Calculations on LaMnInSe3 (No. 62) with r2SCAN+rVV10 yield a m_e*[100] of 1.6 m₀, an electron m* (∥ b) of 2.4 m₀ and an electron effective mass along c of 4.2 m₀.
Calculations on C10H18F6N4Si (No. 14) with r2SCAN+rVV10 yield an effective mass of electrons at an angle of 4° to the normal of the (100) plane of 4.5 m₀, an electron m* (∥ b) of 8.6 m₀ and an electron effective mass at 4° from the c axis of 23 m₀.
With r2SCAN+rVV10, we obtain for C4H16N2O8S2Zn (No. 12) an electron m* (∥ b) of 0.57 m₀, an effective mass of electrons at an angle of 3° to the normal of the (100) plane of 0.79 m₀ and an electron effective mass at 3° from the c axis of 0.90 m₀.
With r2SCAN+U+rVV10, we obtain for PbMnI4 (C2/m) an electron effective mass along c of 0.37 m₀, an electron m* (∥ b) of 0.41 m₀ and an effective mass of electrons normal to the (100) plane of 12 m₀.
With r2SCAN+U+rVV10, we obtain for CsK2TiBr6 (No. 1) an electron effective mass along c of 19 m₀ and an effective mass of electrons (19° from the normal to the a–c plane) of 34 m₀.
With DFT (r2SCAN), we obtain for GdLuCu2O2Te2 (No. 99) an electron effective mass in the ab plane of 3.1 m₀ and an electron effective mass along c of 1.3 m₀.
Calculations on EuPSe3 (No. 14) with r2SCAN+rVV10 yield an effective mass of electrons at an angle of 10° to the normal of the (100) plane of 0.53 m₀, an electron effective mass at 10° from the c axis of 1.9 m₀ and an electron m* (∥ b) of 2.8 m₀.
With r2SCAN+rVV10, we obtain for Rb2SbCl3F2 (No. 2) an electron effective mass along [1−10] of 0.48 m₀ and an electron effective mass along [110] of 2.7 m₀.